amorphous-phase InGaZnO4, Ga atom (neighbours O at 1.80, 1.86 and 1.98 Å; H at 1.55 Å; nearest metal Zn at 2.77 Å; 1.55 Å from the defect) at an O vacancy holding one H (charge -1; as H on metal; the missing O was bonded to 2 Ga and 1 Zn; nearest metals Ga at 1.6 Å, Zn at 1.6 Å, Ga at 1.9 Å, Zn at 3.6 Å and Ga at 3.8 Å) by HSE06 on r2SCAN geometries (remark: such values missed their lab check; a learned potential made the glass; metals trap two of the electrons, and in HSE06 such forms are almost never as stable as charge +1; includes a lasting rearrangement of the glass; the sign means little, as η is near 1) -> quadrupole coupling C_Q of ⁷¹Ga 29.7 MHz, field-gradient asymmetry η 0.90
gaseous SiCl3(NHMe), name: trichloro(methylamino)silane by binary-encounter-Bethe (BEB) theory on Hartree-Fock orbitals with an ωB97M-V threshold (remark: not checked against measurements) -> total electron-impact ionization cross section at 10 eV 0.0214 Å², total electron-impact ionization cross section at 12 eV 0.268 Å², total electron-impact ionization cross section at 15 eV 1.56 Å², total electron-impact ionization cross section at 20 eV 5.26 Å², total electron-impact ionization cross section at 30 eV 10.7 Å², total electron-impact ionization cross section at 50 eV 15.3 Å²
adsorbed MoO2F2 on Mo(110) by r2SCAN+rVV10//rev-vdW-DF2 (remark: the same calculation in rev-vdW-DF2 missed its lab check) -> adsorption energy (negative if bound) -4.54 eV, formation energy (against Mo(s), HF(g), H2O(g) and H2(g)) -4.78 eV
pristine NiAl (110) facet, F atom (in CF; bonded to C) of reacted CF2 (split into CF (on Al and Ni) and F (on Al)), 1.08 nm⁻² coverage by r2SCAN on r2SCAN+rVV10 geometries (remark: other products may be lower) -> Bader charge of F (ground state) -0.65 e, Bader charge of F (with the core hole, counting its charge) 0.00 e, adsorbate's gain of Bader electrons with the core hole (which overstates the charge transfer) 0.74
one C atom on free-standing monolayer 1H-WS2 with one S vacancy in the upper face, at the transition state for passing through by r2SCAN+rVV10 (remark: bonds of the sheet break open) -> height above the sheet's mid-plane -1.42 Å, Bader charge of C -0.60 e, magnetic moment in the PAW sphere of C 0.00 μB, shortest distance from the guest C to the sheet's S 1.72 Å, shortest distance from the guest C to the sheet's W 1.94 Å, largest displacement of an atom of the sheet 0.65 Å
vitreous Si4O5N2, reaction Si-N + H2O → Si-OH + H-N of one molecule with one Si-N bond, on average for 3 bonds taken as representative by rev-vdW-DF2 on r2SCAN+rVV10 geometries (remark: barely checked against measurements; a learned potential made the glass; probably about 0.2 eV too low, to judge by coupled cluster on molecules; at some sites the attacked bond doesn't fully break; at some sites a higher saddle may lie on the way; at some sites it includes the molecule's move from another atom, where it may react more easily) -> activation barrier (from the molecule's lowest state beside the bond) 1.87 eV
silicon (Si), carbon–nitrogen defect pair (C_{i}–N_{i}), charge 0, spin 1/2, about Cs symmetry, nucleus: C with 3 Si at 1.79 to 1.84 Å, part of the defect and with the most spin by PBEsol on HSE06 geometries -> isotropic ¹³C hyperfine coupling a 26.1 MHz, axial ¹³C hyperfine coupling b (A∥ = a + 2b) 30.4 MHz, net spin on the atom (in its Voronoi cell) 0.354 electrons
antipolar orthorhombic (Pbca) HfO2 with C on 12.5% of the cation sites, stress-free, one quasi-random Hf28C4O64 cell by r2SCAN+rVV10 (remark: not checked against measurements) -> shortest edge of the pseudocubic cell 5.025 Å, middle edge of the pseudocubic cell 5.061 Å, longest edge of the pseudocubic cell 5.221 Å
monoclinic hafnium oxide (#14), oxygen vacancy, 4-fold Hf-coordinated O site, mean distance 2.20 Å, total magnetic moment 1 μB for q = +1 and 0 μB for q = 0, metastable configuration for q = +1 by DD-r2SCAN (remark: the host also self-traps holes; such barriers missed their lab check, and real ones can be far lower) -> Marcus capture barrier (hole capture at charge 0) 2.44 eV
gas-phase dissociative ionization e⁻ + AcOtBu → (CH3)3COCO⁺ (as loosely held pieces) + CH3 + 2 e⁻, parent molecule: tert-butyl acetate by PBE0-D3(BJ)//ωB97X-D3(BJ) -> thermochemical threshold energy at 0 K 9.54 eV
gas-phase reaction between RuOF4 and HCl yielding the addition product Ru(OH)ClF4 by PBE0-D3(BJ)//ωB97X-D3(BJ) (remark: not checked against measurements; spin-contaminated) -> activation enthalpy at 298 K (from separated reactants, triplet path) 95.4 kJ/mol
HfO2 in the tetragonal P42/nmc structure with Be replacing 9.38% of the cations, charge-balanced by vacancies on 4.69% of the O sites, relaxed lattice parameters and positions (zero stress), one Hf29Be3O61 SQS, no configurational averaging by HSE06 on r2SCAN+rVV10 geometries (remark: the same calculation in r2SCAN+rVV10 missed its lab check; the polar phase is strongly distorted; a more distorted form of the stress-free polar phase is lower; the tetragonal cell is distorted, and is tetragonal only on average) -> energy relative to the polar Pca21 phase -88.2 meV per formula unit
*SiF3N(CH3)2 → *N(CH3)2 + *SiF3 on the Si-terminated (112) facet of tetragonal-phase WSi2 by r2SCAN+rVV10//rev-vdW-DF2 (remark: the same calculation in rev-vdW-DF2 missed its lab check) -> activation barrier from the adsorbed reactant 0.70 eV, energy of the transition state relative to the gas-phase reactant -0.31 eV
perovskite cell of 8 CaTiO3 units with co-substitution of 1 Ca by La and 1 O by N, 0 K clamped monodomain response, lowest-energy atomic arrangement found, zero-stress geometry in P1, axes a_pc ≤ b_pc ≤ c_pc by r2SCAN+rVV10 with PBEsol's Born charges and ε∞ (remark: this method missed its lab check; functionals disagree on how polar it is; the cell is polar, so this may be a frozen ferroelectric's response; r2SCAN+rVV10 overestimates undoped CaTiO3's permittivity) -> lowest principal static permittivity 151, middle principal static permittivity 195, highest principal static permittivity 322
hydroxylated m-ZrO2(-111) with 4.5 bridging OH/nm², reaction Zr(NMe2)4 → Zr(NMe2)3* + NMe2* (Zr(NMe2)4 = tetrakis(dimethylamido)zirconium) at a full inhibitor layer of bis(dimethylamino)dimethylsilane (bound by SiMe2(NMe2)2 + H* → SiC4H12N* + C2H7N; 2.3 per nm²), A = 1.33 nm², P = 10 Pa by transition-state theory on ωB97M-V//r2SCAN+rVV10 (remark: not checked against measurements; from a constrained structure, not a true saddle; the reference layer relaxed to a lower form; with estimated vibrations) -> log10 of the rate constant of the reaction from the adsorbed state in s⁻¹ (250 °C) -43.7
amorphous SiO2 with 4.1 OH/nm², reaction [CH3O3S]* + MoO2Cl2 → Cl* + [CH3O3S]MoO2Cl at a full inhibitor layer of methanesulfonic acid (bound by MeSO3H + OH* → CH3SO3* + H2O; 3.4 per nm²), A = 1.45 nm², P = 10 Pa by transition-state theory on rev-vdW-DF2//r2SCAN+rVV10 (remark: not checked against measurements; an unconfirmed saddle; one patch of a glass that a learned potential made; the slab has a lower form; with estimated vibrations) -> Arrhenius activation energy of the reaction from the adsorbed state (400 °C) 1.55 eV, log10 of the rate constant of the reaction from the adsorbed state in s⁻¹ (400 °C) 0.7, log10 of the reverse rate constant in s⁻¹ (400 °C) 6.1, log10 of the reaction probability per collision (400 °C) -13.4